amorphous In-Ga-Zn-O (In:Ga:Zn = 1:3:6), Ga atom (bonded to 4 O at 1.79 to 1.92 Å), melt-quench model no. 2, without defects / LAK on r²SCAN geometries (remark: such values missed their lab check; a learned potential made the glass) / quadrupole coupling C_Q of ⁷¹Ga: -21.8 MHz
gallium nitride (space group P6_3mc), Sb_N at the (0001) extrinsic stacking fault, in the q = 0 charge state / HSE06 on r²SCAN geometries (remark: not checked against measurements) / segregation energy (on the site nearest the fault plane, negative if bound): -0.133 eV / segregation energy (on the lowest site near the fault, negative if bound): -0.166 eV
amorphous MoO3 with 4.1 OH per nm² (a model of molybdenum's native oxide), reaction MoOCl4 → MoOCl3* + Cl*, 1.46 nm² cell, gas at 10 Pa / transition-state theory on rev-vdW-DF2//r²SCAN+rVV10 (remark: this method missed its lab check on sticking probabilities; from a constrained structure, not a true saddle; one patch of a glass that a learned potential made; with estimated vibrations) / Arrhenius activation energy of the reaction from the adsorbed state (250 °C): 0.63 eV / log10 of the rate constant of the reaction from the adsorbed state in s⁻¹ (250 °C): 6.4 / log10 of the reverse rate constant in s⁻¹ (250 °C): 6.4 / log10 of the forward rate per site in s⁻¹, ignoring the reverse reaction (250 °C): 0.0
amorphous InGaZnO4, In atom (bonded to 6 O; 3.30 Å from the defect) at interstitial H (charge -1; as H on metal; nearest metals Zn at 1.7 Å, Ga at 1.9 Å, In at 3.0 Å, In at 3.3 Å and Zn at 3.4 Å) / r2SCAN (remark: not checked against measurements; a learned potential made the glass; usually not the lowest form at this charge; without the cell's charged background, about 0.2 eV higher per unit of positive charge; with the core hole its sign may differ) / initial-state In 1s binding-energy shift (relative to its element's mean in the defect-free film): 0.04 eV / initial-state In 1s binding-energy shift (relative to the same atom without the defect): -0.32 eV
reaction GeCl2(CO)⁺(g) → GeCl2(g) + CO⁺(g) / ωB97M-V//ωB97X-D3(BJ) (remark: not checked against measurements) / dissociation energy at 0 K: 4.77 eV
the gas-phase dissociative electron attachment e⁻ + Sn(SiH3)4 → Sn(SiH3)3 + SiH3⁻ / PBE0-D3(BJ)//ωB97X-D3(BJ) (remark: not checked against measurements) / thermochemical threshold energy at 0 K: 1.37 eV
Au adsorbed on free-standing monolayer 1T-ZrSe2 / HSE06 (remark: such sites, shapes and spins missed their lab check) / height of the Au atom above the sheet's outer atomic plane (charge 0): 0.49 Å / Bader charge of the Au atom (charge 0): -0.17 e / net spin moment (charge -1): 0.0 μB / distance from the Au atom to its nearest neighbour, Se (charge -1): 2.54 Å / height of the Au atom above the sheet's outer atomic plane (charge -1): 0.35 Å / Bader charge of the Au atom (charge -1): -0.32 e
the gas-phase dissociative electron attachment e⁻ + C2F → C2 + F⁻, parent molecule: fluoroethynyl radical / r²SCAN-D4//ωB97X-D3(BJ) (remark: not checked against measurements) / thermochemical threshold energy at 0 K: 1.68 eV